Calculated properties

rutile TiO₂ supercell (8 formula units) with 2 Y and 1 W substituting for Ti atoms, lowest-energy configuration found, zero stress, space group Imm2, ideal rutile axes a ≤ b by r2SCAN+rVV10 (remark: not checked against measurements; undoped rutile TiO2 comes out much too soft; includes local shifts around the defects) => mean polar displacement Δ_Ti along a 0.040 Å, b component of the average Ti polar displacement 0.040 Å, mean Ti polar displacement along the c axis 0.000 Å
Si dangling bond bonded to two C atoms and one N atom near the interface between nitrided SiO2 and 4H-SiC(11-20), 0.6 Å into the 4H-SiC from interface 2, total charge -1, reaction: Si-H + H in a bond of the channel → bare Si + H2 by HSE06 (remark: one path at one site in one model; the bonds that change differ from those named; this method missed its lab check) => energy of the initial state relative to the neutral dangling bond alone, H2 in the gas and an electron at the conduction edge of 4H-SiC -0.81 eV, energy of the transition state relative to the neutral dangling bond alone, H2 in the gas and an electron at the conduction edge of 4H-SiC 0.75 eV, energy of the final state relative to the neutral dangling bond alone, H2 in the gas and an electron at the conduction edge of 4H-SiC 0.23 eV
Al(N(CH₃)₂)(CH₃)₂ adsorbed on Al-terminated Al₃Ta(110) by detailed balance with unit sticking on r2SCAN+rVV10//rev-vdW-DF2 (remark: the same calculation in rev-vdW-DF2 missed its lab check on binding energies; some starts fell apart, so it may be short-lived) => log10(k_des/s⁻¹) at 200 °C -2.8, log10(k_des/s⁻¹) at 300 °C 1.1, log10(k_des/s⁻¹) at 400 °C 3.8
NiSi (Pnma), free-standing 1 nm diameter [010] nanowire, 22 atoms per repeat, as Ni11Si11, 300 K, current along the wire, by projection on atomic spheres by r2SCAN (remark: another spin state competes) => fraction of the ballistic conductance carried by undercoordinated atoms 74.0 %
aqueous [Sn(C₃H₄N₂)(H₂O)₃]²⁺ ion, distorted seesaw, singlet, ligand bound by 1 ring N, protonated at ring N; ligand, in any protonation state: imidazole by ωB97M-V/SMD//B3LYP-D4 with no outer waters => orbital energy of the HOMO -9.593 eV, LUMO level (possibly a diffuse orbital) 0.333 eV, ΔE_solv (continuum model) -852.3 kJ/mol, electric dipole moment with respect to the center of mass 9.62 D
Rh(CH₂CHCH₂) on Rh(211) by rev-vdW-DF2 (remark: this method missed its lab check) => energy of formation from Rh(s), CH₄(g) and H₂(g) 1.78 eV
clean TiN(100) surface, O atom (bonded to Ti of the surface) of the adsorbed product of the step RuO4 → RuO3* + O*, coverage = 0.86/nm2 by PBEsol ΔSCF on r2SCAN+rVV10 geometries (remark: not checked against measurements; may be in another magnetic state; the product may have lower forms) => O 1s binding energy plus the adsorbate-free surface's work function minus the 1s binding energy of O bonded to Ru in gaseous RuO₄ -7.60 eV
a single W adatom on one layer of pseudomorphic Ti on Ta(110) by RPBE (remark: not checked against measurements; the added element's arrangement is assumed) => surface migration energy by the hopping mechanism, easiest direction 0.443 eV, surface exchange barrier 0.794 eV